Calculated properties

isolated Ta(ads) on biaxially strained Ru(0001) (ε = −3%, compressive)
functional: r²SCAN+rVV10
distance to the nearest Ru atom (at the easiest hop's saddle): 2.31 Å
height above the clean surface's outermost atom (at the easiest hop's saddle): 1.87 Å
Bader charge (at the easiest hop's saddle): 0.88 e
magnitude of its Hirshfeld spin moment (at the easiest hop's saddle): 0.00 μB